Computed values

At the r²SCAN level, SrScTiPt2 (I-4m2, no. 119) shows a Pt-site V_zz of -25.3 ×10²¹ V/m² and an EFG asymmetry (Pt) of 0.58. At the r2SCAN+SOC level, BaVF4 (Cmcm, no. 63) shows a magneto-crystalline anisotropy energy density K_MCA of 0.014 MJ/m³ and an E_MCA of 0.0079 meV per magnetic atom. At the r²SCAN level, In7Sn2 (P-31m, no. 162) shows an E above hull of 69 meV/atom. At the r²SCAN level, Li2CrO2 (Immm, no. 71) shows a spin-wave velocity along the slowest direction of 0.59 km s⁻¹. According to r²SCAN, substitutional carbon on the nitrogen site (C_{N}) in amorphous Si36.36N18.18O45.45 (at.%) (averaged over sites, E_F = E_VBM, chemical potentials from graphite and the N2 molecule) (remark: the same calculation in HSE06 failed its lab check in oxides; a learned potential made the glass; a lower structure may be missing) has a defect formation enthalpy in charge state +2 of 4.44 eV, a defect formation enthalpy in charge state +1 of 3.71 eV, a defect formation enthalpy in charge state 0 of 3.74 eV and a defect formation enthalpy in charge state -1 of 5.73 eV. According to r²SCAN, Al2IrO6 (P4_2/mnm, no. 136) has a magnitude of the Ir spin magnetic moment with spin-orbit coupling of 0.23 Bohr magnetons. At the r2SCAN+SOC level, MnRhSi (P-62m, no. 189) shows a magneto-crystalline anisotropy energy density K_MCA of -0.63 MJ/m³ and an E_MCA of -0.16 meV per magnetic atom. According to r2SCAN+SOC, V12As7 (P-6, no. 174) has a magneto-crystalline anisotropy energy density K_MCA of 0.081 MJ/m³ and an E_MCA of 0.012 meV per magnetic atom.